Formula; Space group; System; Theory; Result
orthorhombic SnGeSe4; Cmmm, No. 65; -; hybrid DFT (HSE06); average DOS within approximately ±0.2 eV of the Fermi level 0.110 states/eV per atom
tetragonal RhPdZnAl; P4mm, No. 99; uniaxial strain ∥ [110]: -1.5%; DFT (r2SCAN); "average DOS within approximately ±0.2 eV of the Fermi level 0.328 states/eV per atom; average vF 5.898 10⁵ m/s; E(ε) − E(0) 2.132 meV atom⁻¹; uniaxial stress (tension positive) -2.631 GPa"
ScHfTi2O4; P2/m; on the lattice of ScHfTi2N4; HSEsol; average DOS within approximately ±0.2 eV of the Fermi level 0.360 states/eV per atom
hexagonal BaPtP; P-6m2, No. 187; -; DFT (r2SCAN); "average DOS within approximately ±0.2 eV of the Fermi level 0.542 states/eV per atom; average vF 5.154 10⁵ m/s; direction-averaged Drude plasma frequency 4.599 eV; Drude plasma frequency for light polarized in the basal plane 5.576 eV; c-axis Drude plasma frequency 1.129 eV; orientation-averaged ρλ product 17.34 10⁻¹⁶ Ω m²"
tetragonal LaPtGe3; I4mm, No. 107; uniaxial strain ∥ [001]: +1.5%; MGGAC; average DOS within approximately ±0.2 eV of the Fermi level 0.243 states/eV per atom
monoclinic CrAsS4; C2/m, No. 12; -; rev-vdW-DF2; "average DOS within approximately ±0.2 eV of the Fermi level 0.498 states/eV per atom; spin polarisation near the Fermi level 53.52 %; largest atomic spin magnetic moment 2.431 μB"
InRh2NiC; P4/mmm; on the lattice of MgRh2NiC; LDA (VWN); "average DOS within approximately ±0.2 eV of the Fermi level 0.732 states/eV per atom; largest atomic spin magnetic moment 0.000 μB"
La3CSn; Pm-3m; -; MS1; average DOS within approximately ±0.2 eV of the Fermi level 0.474 states/eV per atom
Heusler MnRh2Ge; -; -; DFT (PBEsol); "average DOS within approximately ±0.2 eV of the Fermi level 0.533 states/eV per atom; average vF 3.822 10⁵ m/s; spin polarisation near the Fermi level 4.30 %; largest atomic spin magnetic moment 3.681 μB"
tetragonal CuNbAl2; P4/mmm, No. 123; -; hybrid DFT (HSE06); "average DOS within approximately ±0.2 eV of the Fermi level 0.211 states/eV per atom; average vF 7.257 10⁵ m/s"
orthorhombic Fe5Ga; Cmmm, No. 65; biaxial ε∥ = -1.6%, (001) plane; hybrid DFT (HSE06); "average DOS within approximately ±0.2 eV of the Fermi level 0.313 states/eV per atom; spin polarisation near the Fermi level -30.84 %; largest atomic spin magnetic moment 3.063 μB; E(ε) − E(0) 2.842 meV atom⁻¹; mean in-plane stress (negative in compression) -1.962 GPa"
Sb2S; P4/nmm; -; optB88-vdW; average DOS within approximately ±0.2 eV of the Fermi level 0.560 states/eV per atom